Simulation summary

half-Heusler TiIrAs, at 4 GPa
functional: PET-OMAD-S (machine-learned potential)
remark: without LO-TO splitting
highest Γ-point phonon frequency: 263 1/cm

Pb2ZnO2Cl2 (space group C2/m)
functional: r2SCAN+rVV10
remark: without LO-TO splitting
highest Γ-point phonon frequency: 577 1/cm